| compound | symmetry | theory | result |
|---|---|---|---|
| Ba$_2$Co(PO$_4$)$_2$ | P2$_1$/c | DFT-HSE06 | calculated band gap 4.89 eV |
| C12H10CoN2O6 | C2/c | r2SCAN+rVV10 | bulk over shear modulus 2.00; longitudinal sound speed 4.77 km/s; transverse sound speed 2.61 km/s; mean sound speed 2.91 km/s; Debye temperature 419 K; minimum lattice thermal conductivity 1.3 W/(m K) |
| YMgAuGa | F$\bar{4}$3m | DFT-r2SCAN | mean Bader charge (Y) 1.62 e; mean Bader charge (Mg) 1.56 e; mean Bader charge (Au) -1.94 e; mean Bader charge (Ga) -1.24 e |
| NaTlPuBr$_6$ | P$\bar{3}$1c | r2SCAN+U | other spins edge below the valence band top 0.12 eV; other spins edge above the conduction band bottom 1.23 eV |
| V$_5$Pt | C2/m | DFT-r2SCAN | mean Bader basin volume (V) 11.9 Å³; mean Bader basin volume (Pt) 21.0 Å³ |
| YbBeH$_4$ | C2/c | DFT-r2SCAN | states at the Fermi level 0.10 per eV per atom |
| Ba2Cu2CmNbO8 | P4/mmm | r2SCAN+U | calculated band gap 0.53 eV |
| LaYIn2 | Pmmm | DFT-r2SCAN | largest spin moment within a sphere 0.22 μB |
| RbK3Os2O6 | P-3 | DFT-r2SCAN | nearest neighbours (Os–O) 1.78 Å; nearest neighbours (K–O) 2.69 Å; nearest neighbours (Rb–O) 2.86 Å |
| Sc$_2$MgRh$_3$ | P4/mmm | DFT-r2SCAN | electrons per atom (filled shells, Sc 3d) 1.8; band centre from the Fermi level (filled shells, Sc 3d) -2.42 eV; electrons per atom (filled shells, Rh 4d) 8.6; band centre from the Fermi level (filled shells, Rh 4d) -2.40 eV |
| Ca$_2$CuIn$_3$ | Cm | DFT-r2SCAN | unscreened plasma energy of free electrons 4.00 eV; least unscreened plasma energy over polarisations 3.48 eV; lowest plasmon 11.49 eV; plasmonic quality −ε1/ε2 at 633 nm 0.20; sunlight absorbed by an opaque piece 40 %; daylight through a 10 nm film 22 % |
| HfNbZn6 | P4/mmm | DFT-r2SCAN | electrons per atom (filled shells, Hf 5d) 4.1; band centre from the Fermi level (filled shells, Hf 5d) -1.79 eV; electrons per atom (filled shells, Nb 4d) 5.3; band centre from the Fermi level (filled shells, Nb 4d) -1.61 eV; electrons per atom (filled shells, Zn 3d) 9.9; band centre from the Fermi level (filled shells, Zn 3d) -7.11 eV |